First-principles data

compound; space group; case; method; remark; electron affinity [eV]
Mg₂Pb₃S₃Se₂; R3m, #160; (112̄0) face, film thickness 8.1 Å; TASK; doubtful: the cells may differ in a second way, such as a distortion that only some of them made, so their differences needn't come from the stated change; 2.2
K2CaSn2S4; C2/m; (100) surface, 13.0 Å film; WC; -; 2.8
ScSeS; P2₁, #4; (100) face, film thickness 14.7 Å; DFT (PBEsol); doubtful: the cells may differ in a second way, such as a distortion that only some of them made, so their differences needn't come from the stated change; 4.0
Cu2ZnSiS3Se; Cm; (010) surface, 14.8 Å film; DFT (PBEsol); -; 4.1
ordered Ga₀.₄Al₀.₆As₀.₆Sb₀.₄; I4̄m2, #119; (100) face, film thickness 6.2 Å; HSE06 hybrid DFT; -; 4.7
MgV₂Cl₆; C2/m, #12; freestanding sheet, 1-layer slab; rVV10; not the ground state; 3.4
LiCdPSe₄; I4̄, #82; (100) face, film thickness 6.2 Å; HSE06 hybrid DFT; -; 3.5
In₂GaAs₂Sb; I4̄m2, #119; (100) face, film thickness 10.7 Å; DFT (PBEsol); -; 4.2
ordered In₀.₂Al₀.₈As₀.₄Sb₀.₆; Cm, #8; (010) face, film thickness 4.3 Å; r2SCAN meta-GGA; -; 3.6
CoC4N2H4Cl2; -; sheet; HSE06 hybrid DFT; -; 3.6
K₂CdGeSe₄; I4̄2m, #121; (100) face, film thickness 11.9 Å; HSE06 hybrid DFT; -; 3.3
SrHN; I4mm; (110) surface, 10.6 Å film; DFT-LDA; -; 1.7